Computed values

Within r2SCAN, vacancy-assisted Bi migration in Ni₂Al₃ (space group No. 164) (Bi_Ni + V_Ni start, lowest-energy pair with Bi on the Al site, rich limits from the elemental phases or spontaneous vacancy formation, competing phases ignored) (remark: this method missed its lab check; an upper bound; diffusion in real samples may be far faster) is found to have a diffusion activation energy at the equilibrium vacancy concentration under Ni-rich conditions of 3.31 eV and a diffusion activation energy at the equilibrium vacancy concentration under Al-rich conditions of 1.71 eV.
Vacancy-assisted Y migration in RuTi (space group No. 221) (Ti-site species + V_Ti pair, chemical-potential range cut off by elemental precipitation or spontaneous vacancies, stability against other compounds not imposed) was studied in PBEsol on r²SCAN geometries (remark: the same calculation in r2SCAN missed its lab check; an upper bound; diffusion in real samples may be far faster), where its diffusion activation energy at the equilibrium vacancy concentration under Ru-rich conditions equals 4.62 eV and its diffusion activation energy at the equilibrium vacancy concentration under Ti-rich conditions equals 6.13 eV.
Within PBEsol on r²SCAN geometries, vacancy-assisted Cu migration in niobium trialuminide (NbAl₃) (space group No. 139) (Al-site species + V_Al pair, chemical-potential range cut off by elemental precipitation or spontaneous vacancies, stability against other compounds not imposed) (remark: the same calculation in r2SCAN missed its lab check; diffusion in real samples may be far faster) is found to have a diffusion activation energy at the equilibrium vacancy concentration under Nb-rich conditions of 3.39 eV and a diffusion activation energy at the equilibrium vacancy concentration under Al-rich conditions of 3.96 eV.
Within PBEsol on r²SCAN geometries, Cu migration by the vacancy mechanism in Ni3Si (space group Pm-3m) (on Ni's site, paired with a vacancy of Ni, rich limits set by the pure elements or spontaneous vacancies, ignoring other compounds) (remark: the same calculation in r2SCAN missed its lab check; an upper bound; diffusion in real samples may be far faster) is found to have a diffusion activation energy at the equilibrium vacancy concentration under Ni-rich conditions of 2.74 eV and a diffusion activation energy at the equilibrium vacancy concentration under Si-rich conditions of 2.03 eV.